First-principles data

A germanium substitutional (Ge_Rh) in cubic Rh [Fm-3m, #225] was studied in DFT-PBEsol (remark: this method missed its lab check), where its relaxation volume equals 0.4 Å^3, its slope of the defect formation energy versus biaxial strain in the (111) plane (tensile positive) equals -12 meV/% and its strain coefficient of the formation energy for uniaxial stress along [100], tension positive equals -3 meV/%.

Within DFT-r2SCAN, a tungsten dopant on a silicon site (W_Si) in orthorhombic TiSi2 [Cmcm, #63] (Si site, Wyckoff 4c, nearest neighbor Si, d_NN = 2.51 Å) is found to have a defect relaxation volume (216-site supercell) of 7.5 Å^3, a shortest defect–Si distance of 2.54 Å, a W defect-atom offset from the site center, Δr of 0.30 Å and a Bader net charge of the tungsten atom forming the defect of -0.16 e.

Within DD-r2SCAN, a nickel substitutional (Ni_C) in diamond (C) (ground-state configuration in each charge state) is found to have a charge-state +1 relaxation volume, Fermi level pinned to the valence band edge of 7.6 Å^3, a relaxation volume for q = +1, E_F at the CBM of 8.5 Å^3, a (dE_f/dε_∥)_min over orientations, (001) biaxial strain, tension positive, q = +1, E_F = E_VBM of -460 meV/%, a largest (most positive) strain derivative of the formation energy among defect orientations, (001) biaxial tension, charge state +1, Fermi level at the valence band maximum of -367 meV/%, a dE_f/dε for uniaxial stress ∥ [110] (ε > 0 in tension, q = +1, E_F = E_VBM, min. over orientations) of -307 meV/% and a max ∂E_form/∂ε for [110] uniaxial stress, tension positive, maximum taken over orientations, charge state q = +1, ε_F = VBM of -149 meV/%.

Within RPBE, the molybdenum–vacancy pair (V_Ir–Mo_Ir) in face-centered cubic Ir (lowest-energy structure on the migration pathway) (remark: a rival form or path lies close; the same calculation in PBEsol missed its lab check) is found to have a relaxation volume of -4.6 Å^3.

The hydrogen interstitial (H_i) in trigonal W2C [P-31m, #162] (another low-lying site, H displaces C and occupies its site, adjacent to 6 W (host C off the lattice sites), 0.42 Å from the nearest ideal C site) was studied in DFT-r2SCAN (remark: rough, from a coarse k-mesh), where its relaxation volume equals 1.4 Å^3.

A vacancy–carbon defect pair (V_N–C_Si) in β-Si3N4 (ground-state configuration in each charge state) was studied in DFT-r2SCAN (remark: not checked against measurements), where its charge-state +1 relaxation volume, Fermi level pinned to the valence band edge equals -10.1 Å^3, its relaxation volume for q = +1, E_F at the CBM equals -7.7 Å^3, its strain derivative of the defect formation energy, dE_f/dε, for biaxial tension in the (001) plane, q = +1, E_F at the VBM equals 147 meV/%, its dE_f/dε for uniaxial stress ∥ [100] (ε > 0 in tension, q = +1, E_F = E_VBM, min. over orientations) equals -46 meV/% and its max ∂E_form/∂ε for [100] uniaxial stress, tension positive, maximum taken over orientations, charge state q = +1, ε_F = VBM equals 181 meV/%.

An iron substitutional (Fe_Si) in diamond cubic Si [Fd-3m, #227] (ground-state configuration in each charge state) was studied in DFT-r2SCAN, where its charge-state +1 relaxation volume, Fermi level pinned to the valence band edge equals 0.4 Å^3, its relaxation volume for q = +1, E_F at the CBM equals -2.4 Å^3, its (dE_f/dε_∥)_min over orientations, (001) biaxial strain, tension positive, q = +1, E_F = E_VBM equals -44 meV/%, its largest (most positive) strain derivative of the formation energy among defect orientations, (001) biaxial tension, charge state +1, Fermi level at the valence band maximum equals 78 meV/%, its dE_f/dε for uniaxial stress ∥ [110] (ε > 0 in tension, q = +1, E_F = E_VBM, min. over orientations) equals -20 meV/% and its max ∂E_form/∂ε for [110] uniaxial stress, tension positive, maximum taken over orientations, charge state q = +1, ε_F = VBM equals 36 meV/%.

Within DFT-r2SCAN, an yttrium dopant on a silicon site (Y_Si) in 4H-SiC (ground-state configuration in each charge state) (remark: not checked against measurements) is found to have a charge-state -1 relaxation volume, Fermi level pinned to the valence band edge of 15.0 Å^3, a relaxation volume for q = -1, E_F at the CBM of 14.6 Å^3, a strain derivative of the defect formation energy, dE_f/dε, for biaxial tension in the (001) plane, q = -1, E_F at the VBM of -406 meV/% and a dE_f/dε (uniaxial stress ∥ [100], tensile ε > 0, q = -1, E_F = E_VBM) of -162 meV/%.